SevenNet-0+D3(BJ) (machine-learned potential) predicts that GaAlSe3 (Cm, No. 8) (remark: without LO-TO splitting) has a highest zone-center phonon of 385 cm-1. HSE06 predicts that Cs2GeI6 (Fm-3m, No. 225) (fixed Cs2SnI6 cell) has a calculated band gap of 0.34 eV. PBEsol predicts that CoPtSi2 (Pmc21, No. 26) ((001)-plane biaxial strain: +0.75%) has a lattice constant a of 3.398 Å, a lattice constant b of 5.951 Å, a lattice constant c of 5.243 Å, a density of 9.715 g/cm³, a mean distance to the nearest neighbour of 2.302 Å and a shortest distance from Si to its first shell of neighbours of 2.271 Å. MACE-MPA-0 (machine-learned potential) gives Pt3Pd4NiSi8 (Pm) (-3% uniaxial strain along [100]) a volume of 14.5 Å³/atom. PET-OMat-S (machine-learned potential) predicts that SnOS (P213) (+3% uniaxial strain along [110]) has a volume of 16.4 Å³/atom. PET-OMat-S (machine-learned potential) gives BaSrHf2O6 (P4/mmm, No. 123) ((001)-plane biaxial strain: +3%) a volume of 15.2 Å³/atom. r²SCAN gives MnFeNi6 (P4/mmm, No. 123) a density of states within about 0.2 eV of the Fermi level of 0.493 states/eV per atom, a spin polarisation near the Fermi level of -46.46 % and a largest spin moment on one atom of 3.754 μB. BLYP predicts that VCuCl2F (C2/m, No. 12) (under 4.5 GPa pressure) has a magnetic moment of 0.00 μB/atom.